First-principles data

HSE06 predicts that monoclinic TiBO$_{3}$ [C2/c] has a calculated energy gap of 2.6 eV.
HSE06 predicts that orthorhombic K$_{2}$CuCrSe$_{4}$ [Fddd] has a calculated energy gap of 0.3 eV.
r2SCAN gives cubic ScZrMo$_{4}$ [F$\bar{4}$3m] a calculated energy gap of 0.0 eV.
HSE06 gives monoclinic K$_{2}$PtBr$_{6}$ [C2/m] a calculated energy gap of 2.2 eV.
HSE06 gives trigonal PbHgNpBr$_{6}$ [P$\bar{3}$1c] a calculated energy gap of 1.1 eV.
r2SCAN+rVV10 gives K3La2AcTe6 [C2/m] a calculated energy gap of 2.0 eV.
HSE06 gives C13H8CuN4O6 [P-1] a calculated energy gap of 2.1 eV.
r2SCAN+rVV10 gives cubic Y$_{4}$SbTe$_{3}$ [Pm$\bar{3}$m] a calculated energy gap of 0.0 eV.
r2SCAN predicts that hexagonal Th$_{7}$Ru$_{3}$ [P6$_{3}$mc] has a calculated energy gap of 0.0 eV.
r2SCAN gives tetragonal Sc$_{3}$TaPt$_{12}$ [P4/mmm] a calculated energy gap of 0.0 eV.
HSE06 predicts that beta-Y2NCl3 [C2/m] has a calculated energy gap of 3.1 eV.
HSE06 gives La4Ti3O8S4 [C2] a calculated energy gap of 2.3 eV.
HSE06 gives cubic Li$_{2}$TlSb [Fm$\bar{3}$m] a calculated energy gap of 0.5 eV.
HSE06 gives monoclinic TlIn$_{2}$Br$_{3}$ [P2$_{1}$/m] a calculated energy gap of 2.1 eV.
HSE06 gives cubic ordered Hf$_{0.25}$Zr$_{0.75}$C [Pm$\bar{3}$m] a calculated energy gap of 0.0 eV.
HSE06 predicts that CsCdCmTe3 [Cmcm] has a calculated energy gap of 2.3 eV.